| Formula | Space group | Case | Theory | Result |
|---|---|---|---|---|
| Ru5Ni2Ge4 | P3m1 | on the lattice of Co5Ni2Ge4 | r²SCAN | mean distance to the nearest neighbour 2.376 Å; mean distance from the Ru site to its first shell of neighbours 2.578 Å |
| Fe7Pt | Pmmm | at the lattice parameters of Fe7Ni | r²SCAN | mean distance to the nearest neighbour 2.435 Å; mean distance from the Pt site to its 8 nearest neighbours 2.513 Å |
| Ge3S4Te2 | P3m1 | +1% (0001) biaxial strain, out-of-plane dimension fixed | r2SCAN+D3(BJ) | mean distance to the nearest neighbour 2.542 Å; shortest distance from S to its first shell of neighbours 2.404 Å; longest distance from S to its first shell of neighbours 2.437 Å |
| Pd6BiAs | R-3m | +1.5% strain along the [0001] axis, no transverse cell relaxation | r²SCAN | mean distance to the nearest neighbour 2.644 Å; shortest distance from As to its first shell of neighbours 2.495 Å; longest distance from As to its first shell of neighbours 2.719 Å |